Computed values

Crystal & Case & Method & Atomic-sphere magnetic moment of the W at t = 157.01 fs [μ_B] & Atomic-sphere magnetic moment of the W at t = 199.51 fs [μ_B] & Atomic-sphere magnetic moment of the W at t = 245.27 fs [μ_B] \\
\hline
initially clean W(110) with 4.7 F atoms added per nm² & recoil ejection of W from the surface, outward kick perpendicular to the surface on the W atom (10 W-W plus 1 W-F surface bonds, 1.59 Å below the top atom), 0.85 nm² supercell at 0 K, one trajectory after 11.67 eV recoil & r²SCAN molecular dynamics & 4.33 & 4.39 & 4.50 \\